Computed values

Compound & Space group & System & Theory & Remark & Result \\
\hline
4H-silicon carbide & - & complex of a nitrogen-on-carbon substitution and carbon on the silicon site (N$_{C}$–C$_{Si}$), 4H polytype, charge 0, spin 1/2, on the hexagonal site of C and the quasi-cubic site of Si, about Cs symmetry, nucleus: C with 1 C at 1.57 Å and 3 Si at 1.91 to 1.93 Å, 1.57 Å from the atom with the most spin & PBEsol on HSE06 geometries & - & A$_{iso}$(¹³C) -14.4 MHz; b(¹³C) (where A∥ = a + 2b) 1.76 MHz; Voronoi atomic spin population ρ 0.025 electrons \\
ordered In$_{0.5}$Al$_{0.5}$P & P$\bar{4}$m2, No. 115 & arsenic-on-indium substitution (As$_{In}$) & G0W0 from r2SCAN + r2SCAN relaxation energies & not converged with the cell's size; not checked against measurements & charge-state transition level (+2/+1) referenced to the VBM 0.78 eV; charge-state transition level (+1/0) referenced to the VBM 1.18 eV \\
substitutional Pt on the Ti site in amorphous Ru$_{50}$Ti$_{50}$ & - & mean over sites & PBEsol on r2SCAN geometries & the same calculation in r2SCAN missed its lab check; a learned potential made the glass; only 1 site gave a value; sites were chosen for an easy hop of the host's atom & difference in vacancy-mediated diffusion activation energy from Ti self-diffusion, taken as barrier difference less vacancy binding energy 0.16 eV \\
clean (100)-oriented TiN surface & - & F atom (bonded to Ti, and to Ti of the surface; one of 4 alike) of intact adsorbed TiF4, coverage 0.86 per nm² & r2SCAN ΔSCF on r2SCAN+rVV10 geometries & not checked against measurements & ΔBE(F 1s) vs. F bonded to Ti in TiF$_{4}$(g) (adsorbate-free surface work function Φ added) -4.82 eV; F 1s BE shift, initial-state part (adsorbate-free surface WF added, reference: F bonded to Ti in gas-phase TiF$_{4}$) -2.21 eV; electronic relaxation part of the work-function-corrected fluorine 1s XPS shift vs. F attached to Ti in TiF$_{4}$ vapour (Φ of the adsorbate-free surface added) -2.61 eV \\
amorphous gallium zinc oxide with an atomic Ga:Zn ratio of 1:1 & - & Zn atom (bonded to 3 O and 1 H; to 4 O without the defect; 1.67 Å from the defect) at an O vacancy holding one H (charge +1; as H on metal; the missing O was bonded to 1 Ga and 2 Zn; nearest metals Zn at 1.7 Å, Zn at 2.0 Å, Ga at 2.9 Å, Ga at 3.0 Å and Ga at 3.4 Å) & LAK on r2SCAN geometries & such values missed their lab check; a learned potential made the glass & ⁶⁷Zn NQCC (C_Q) 26.2 MHz \\
monoclinic gallium oxide & - & beryllium-on-gallium substitution (Be$_{Ga}$), on the Ga site with 4 O neighbours at a mean 1.84 Å, net spin 2 μB at charge +1 and 1 μB at charge 0 & DD-r2SCAN & the same atoms are lower as another defect; such values missed their lab check & vertical luminescence energy for conduction-band electron capture, initial defect charge +1 2.71 eV \\
Mn diffusion along the coincidence interface of Cu(111) with Al-terminated α-Al2O3(0001) & - & matched at 13:4 surface cells, rotated by 13.9°, Al2O3 strained by -4.2% and -4.2% & RPBE & the same calculation in r2SCAN missed its lab check; an idealized interface; the cell's two interfaces act on each other across the thin layer & ΔE for moving the solute from its most stable bulk Cu site to the segregation site (negative = downhill) -0.97 eV \\
ordered Hf$_{0.5}$Zr$_{0.5}$O$_{2}$ & Pc, No. 7 & complex of a nitrogen-on-oxygen substitution and an aluminum-on-hafnium substitution (N$_{O}$–Al$_{Hf}$), polar orthorhombic phase, Hf and Zr in alternate (001) planes, charge +3, at a 3-fold site of O, C1 symmetry, atom: the defect's N, with 2 O and 1 Al as neighbours & r2SCAN & - & largest eigenvalue of the on-site force-constant matrix (all other atoms held fixed) 46.1 eV/Å²; on-site force constant along the intermediate principal axis (all other atoms fixed) 30.0 eV/Å²; on-site force constant along the softest direction (all other atoms fixed) 8.82 eV/Å² \\
HCOO adsorbed on Mo(321) precovered with 5.4 I per nm² & - & 1.11 nm² cell & optB88-vdW//rev-vdW-DF2 & the same calculation in rev-vdW-DF2 missed its lab check on clean surfaces; the layer rearranges into a higher form than its reference, and a lower one may exist & formation energy referenced to gas-phase H$_{2}$O, CH$_{4}$ and H$_{2}$ 0.68 eV; coverage-induced change in adsorption energy from the clean surface (positive if weaker) 1.27 eV \\
O-doped ML MoS$_{2}$, 0.7 nm⁻² of O on S sites & - & recoil ejection of MoO from the surface, kick along the outward normal to the group MoO as a whole with ligands that it shared with its neighbours, which has 5 Mo-S and 2 O-Mo bonds to the surface and whose Mo lies 1.63 Å below the highest atom, 1.40 nm² cell at 0 K, one trajectory after a recoil of 19.47 eV & r2SCAN molecular dynamics & - & potential energy change ΔV at 9.29 fs along the trajectory 3.66 eV; potential energy change ΔV at 20.53 fs along the trajectory 7.53 eV; potential energy change ΔV at 34.41 fs along the trajectory 9.10 eV; potential energy change ΔV at 49.85 fs along the trajectory 11.24 eV; potential energy change ΔV at 65.53 fs along the trajectory 11.37 eV; potential energy change ΔV at 81.44 fs along the trajectory 10.99 eV \\
glassy Na$_{2}$Si$_{2}$O$_{5}$ & - & one Ar atom, at one cell's bottleneck, in a ring of 2 Na, 4 Si and 6 O atoms, centred 2.14 Å from the nearest atom of the undisturbed glass, closest contact Ar to O 2.58 Å & transition-state theory on r2SCAN+rVV10 & not checked against measurements; a learned potential made the glass; uncertain by an order of magnitude or more; a real film may be far more permeable & log10 permeability coefficient (mol m⁻¹ s⁻¹ Pa⁻¹) for that cell at 25 °C, dilute gas -42.1; log10 permeability coefficient (mol m⁻¹ s⁻¹ Pa⁻¹) for that cell at 200 °C, dilute gas -31.7; log10 permeability coefficient (mol m⁻¹ s⁻¹ Pa⁻¹) for that cell at 400 °C, dilute gas -26.4 \\
HfO$_{2}$ + 6.25 at.% Ca (cation basis), orthorhombic Pbca, antipolar, with 3.12% of O sites empty to balance the dopant charge & - & clamped to the polar phase's (001) plane at -2% biaxial strain, in its own lowest orientation, one quasi-random Hf30Ca2O62 cell & LDA & not checked against measurements & energy referenced to the polar Pca21 film -50.9 meV per formula unit \\